Calculated properties

1. PdNiGe2 (Pmn21), (100) surface, 14.3 Å film: DFT (PBE) work function Φ 4.5 eV
2. IrO4Ti(010) surface (P2_1/c, no. 14), 4.8 Å slab: DFT (PBEsol) work function Φ 6.2 eV
3. rutile vanadium dioxide(001) surface, 5.7 Å slab: DFT (r2SCAN) work function Φ 5.2 eV; vs lab value: VO2 (P21/c): work function 4.81 eV
4. NbC (niobium carbide) (F-43m, no. 216), (110) surface, 6.8 Å slab: DFT (r2SCAN) work function Φ 3.9 eV; vs lab value: NbC (Fm-3m): work function 4.02 eV (298 K)
5. AlTa(11-20) surface (P-6m2, no. 187), 4.4 Å slab: WC work function Φ 4.1 eV
6. ordered Hf0.5Ti0.5N(11-20) surface (P-6m2, no. 187), 7.6 Å slab: DFT (PBEsol) work function Φ 3.3 eV
7. ordered W0.5Mo0.5Te2 (Pmn2_1, no. 31), 2D form, number of layers: 2: PBE+D3(BJ) work function Φ 4.4 eV
8. AlAuGa(110) surface (F-43m, no. 216), 6.5 Å slab: DFT (PBE) work function Φ 4.4 eV
9. S4TaW (Cm, no. 8), 2D form, number of layers: 2: DFT-LDA work function Φ 5.9 eV
10. L12 Fe3Ni(111) surface (Pm-3m, no. 221), 8.1 Å slab: revPBE work function Φ 4.6 eV
11. NiPV(110) surface (F-43m, no. 216), 3.8 Å slab: DFT (PBE) work function Φ 3.9 eV
12. TaNbC2 (R-3m), (010) surface, 9.4 Å film: DFT (PBEsol) work function Φ 4.0 eV
13. fluorite-type nickel disilicide(111) surface, 12.4 Å slab: DFT (PBE) work function Φ 4.5 eV; vs lab value: NiSi2 (Fm-3m): work function 5.03 eV
14. ZrGe2 (Cmcm), (001) surface, 7.5 Å film: DFT (PBE) work function Φ 3.9 eV
15. HfSiSe (P4/nmm), (100) surface, 9.0 Å film: DFT-LDA work function Φ 4.8 eV
16. TiVSi4 (F222), (110) surface, 4.0 Å film: AM05 work function Φ 3.7 eV